crystal  symmetry  system  method  remark  enthalpy of formation [eV atom⁻¹]
RhIr5Al6  P4/mmm  -  PBE  doubtful: it includes the strain energy of another functional's geometry  -0.92
RuNbO4  Cmmm  -  PBE  doubtful: it includes the strain energy of another functional's geometry  -1.74
Au2AgSn2  I41/amd  -  PBEsol  -  -0.03
ordered Zr0.25Ti0.75Si0.75Ge0.25  Pm  -  r2SCAN+rVV10  doubtful: it includes the strain energy of another functional's geometry  -0.80
AuBiO2  P4mm  -  PBE+D3(BJ)  -  -0.35
ordered ReS1.5Se0.5  P-3m1  -  PBE+D3(BJ)  -  -0.34
Ba3LaCr2O8  Amm2  -  PBE+U  -  -2.92
In4Ga3Sb7  R3m  R3m order with 43% unlike pairs  PBEsol  -  -0.07
ordered In0.75Ga0.25Sb  P-43m  -  SevenNet-0 (machine-learned potential)  -  -0.12
TiHf2NbO8  Cmm2  -  vdW-DF2  doubtful: it includes the strain energy of another functional's geometry  -3.38
CaAl2HfO6  Pmma  Pmma order with 33% unlike pairs  SevenNet-0 (machine-learned potential)  -  -3.09
GaAlO3  Pnma  -  MACE-MPA-0 (machine-learned potential)  -  -2.49
MgZrN2  R-3m  -  WC  -  -1.73
h-ZrRuP  P-62m  -  PBE  doubtful: it includes the strain energy of another functional's geometry  -1.11
RuTaO4  Cmmm  -  LDA  -  -2.23
CoCuBC  Amm2  -  PET-OMat-S (machine-learned potential)  -  0.37